Calculated properties

Formula; Space group; Theory; Formation energy [eV/atom]
Ba5Ga5Cd; P-6m2; N12; -0.4
Mg2Sc2Pd3Pt9; I4/mmm; r²SCAN; -0.8